Simulation summary

Q: What does B2GP-PLYP-D3(BJ)//ωB97X-D3(BJ) give for the gas-phase ion-pair formation e⁻ + SnMe3(O2CH) → SnMe2(O2CH)⁺ + CH3⁻ + e⁻ (remark: not checked against measurements)?
A: The thermochemical threshold at 0 K is 9.12 eV.

Task: estimate the B2GP-PLYP-D3(BJ)//ωB97X-D3(BJ) result for dissociative electron capture by V(OH) to form V + OH⁻ in the gas phase (remark: not checked against measurements; a ground state's spin is unsure).
Answer: thermochemical threshold at 0 K 2.51 eV

Q: What does B2GP-PLYP-D3(BJ)//ωB97X-D3(BJ) give for the gas-phase dissociative ionization e⁻ + PtCp(OH) → PtCp⁺ + OH + 2 e⁻ (remark: not checked against measurements; a ground state's spin is unsure)?
A: The thermochemical threshold at 0 K is 10.87 eV.

Q: What does r2SCAN-D4//ωB97X-D3(BJ) give for the gas-phase dissociative electron attachment e⁻ + SbOF2 → SbOF + F⁻ (remark: not checked against measurements)?
A: The thermochemical threshold at 0 K is -0.15 eV.

Q: What does r2SCAN-D4//ωB97X-D3(BJ) give for the gas-phase dissociative ionization e⁻ + GaMe(OMe)2 → Ga(OMe)2 + CH3⁺ + 2 e⁻ (remark: not checked against measurements)?
A: The thermochemical threshold at 0 K is 13.10 eV.

Task: estimate the r2SCAN-D4//ωB97X-D3(BJ) result for dissociative ionization of gaseous GeF2(OH) by electron impact to give GeF2 + OH⁺ + 2 e⁻ (remark: not checked against measurements).
Answer: thermochemical threshold at 0 K 15.05 eV

Task: estimate the ωB97M-V//ωB97X-D3(BJ) result for the SbH + Br⁺ + 2e⁻ channel in the electron ionization of gas-phase SbHBr (remark: not checked against measurements).
Answer: thermochemical threshold at 0 K 14.28 eV

Q: What does r2SCAN-D4//ωB97X-D3(BJ) give for the gas-phase dissociative ionization e⁻ + GeH2(NHMe2) → GeH2⁺ (as loosely held pieces) + HNMe2 + 2 e⁻ (remark: not checked against measurements)?
A: The thermochemical threshold at 0 K is 10.22 eV.

Q: What does r2SCAN-D4//ωB97X-D3(BJ) give for the gas-phase dissociative electron attachment e⁻ + SiH3(vinyl) → SiH2(vinyl)⁻ + H (remark: not checked against measurements)?
A: The thermochemical threshold at 0 K is 2.40 eV.

Q: What does ωB97M-V//ωB97X-D3(BJ) give for the gas-phase electron–AlCl(OH2) collision process yielding the Al(OH2)⁺ fragment ion, a neutral Cl atom and 2 free electrons (remark: not checked against measurements)?
A: The thermochemical threshold at 0 K is 10.12 eV.

Task: estimate the B2GP-PLYP-D3(BJ)//ωB97X-D3(BJ) result for the gas-phase dissociative ionization e⁻ + ZrCl3(NSi2H6) → ZrCl2(NSi2H6) + Cl⁺ + 2 e⁻ (remark: not checked against measurements).
Answer: thermochemical threshold at 0 K 17.95 eV

Task: estimate the B2GP-PLYP-D3(BJ)//ωB97X-D3(BJ) result for the gas-phase dissociative ionization e⁻ + W(iPr)F5 → WF5⁺ + iPr + 2 e⁻ (remark: not checked against measurements).
Answer: thermochemical threshold at 0 K 10.94 eV

Task: estimate the PBE0-D3(BJ)//ωB97X-D3(BJ) result for the gas-phase dissociative electron attachment e⁻ + SiF(OMe)3 → Si(OMe)3 + F⁻ (remark: not checked against measurements).
Answer: thermochemical threshold at 0 K 3.57 eV

Q: What does B2GP-PLYP-D3(BJ)//ωB97X-D3(BJ) give for the gas-phase dissociative electron attachment e⁻ + InCl(OtBu) → InCl + OtBu⁻ (remark: not checked against measurements)?
A: The thermochemical threshold at 0 K is -0.63 eV.

Task: estimate the B2GP-PLYP-D3(BJ)//ωB97X-D3(BJ) result for the gas-phase dissociative ionization e⁻ + nPrNH2 → C2H5⁺ + CH2NH2 + 2 e⁻ (parent molecule: propylamine) (remark: this method's mean absolute error is over its lab check's limit).
Answer: thermochemical threshold at 0 K 11.40 eV

Task: estimate the B2GP-PLYP-D3(BJ)//ωB97X-D3(BJ) result for the gas-phase dissociative ionization e⁻ + TeOF → TeO⁺ + F + 2 e⁻ (remark: not checked against measurements).
Answer: thermochemical threshold at 0 K 12.71 eV

Q: What does CCSD(T)//ωB97X-D3(BJ) give for gas-phase negative ion formation via e⁻ + POF3 → PF3⁻ + O (remark: not checked against measurements)?
A: The thermochemical threshold at 0 K is 6.03 eV.

Task: estimate the PBE0-D3(BJ)//ωB97X-D3(BJ) result for electron-impact cracking of Mo(CO)3(PH3) gas to Mo(CO)3⁺ + PH3 + 2e⁻ (remark: not checked against measurements).
Answer: thermochemical threshold at 0 K 9.41 eV

Q: What does PBE0-D3(BJ)//ωB97X-D3(BJ) give for the gas-phase dissociative ionization e⁻ + Si(NsBu2) → Si + NsBu2⁺ (rearranged) + 2 e⁻ (remark: not checked against measurements)?
A: The thermochemical threshold at 0 K is 8.29 eV.

Task: estimate the ωB97M-V//ωB97X-D3(BJ) result for electron-impact cracking of Ge(SiH3)3 gas to Ge(SiH3)2⁺ + SiH3 + 2e⁻ (remark: not checked against measurements).
Answer: thermochemical threshold at 0 K 10.07 eV

Task: estimate the CCSD(T)//ωB97X-D3(BJ) result for the gas-phase dissociative electron attachment e⁻ + SiEt(OMe) → Si(OMe) + C2H5⁻ (remark: not checked against measurements).
Answer: thermochemical threshold at 0 K 3.19 eV

Q: What does r2SCAN-D4//ωB97X-D3(BJ) give for the gas-phase dissociative ionization e⁻ + BMe(OH)2 → BMe(OH)⁺ + OH + 2 e⁻ (remark: not checked against measurements)?
A: The thermochemical threshold at 0 K is 12.36 eV.

Task: estimate the r2SCAN-D4//ωB97X-D3(BJ) result for the gas-phase dissociative ionization e⁻ + SnCl2(OtBu) → SnCl2 + OtBu⁺ (rearranged) + 2 e⁻ (remark: not checked against measurements).
Answer: thermochemical threshold at 0 K 7.38 eV

Task: estimate the CCSD(T)//ωB97X-D3(BJ) result for the gas-phase dissociative ionization e⁻ + LiCl → Li + Cl⁺ + 2 e⁻ (remark: not checked against measurements).
Answer: thermochemical threshold at 0 K 17.69 eV